Simulation summary

[DFT (PBEsol)] Al2Au3NiZr2 (P3m1, trigonal), Ti(Zr) (next to 6 Al, 7 Au and 1 Ni), x_Ti = 12.5%: DOS within ~0.4 eV of EF = 0.498 states/eV per atom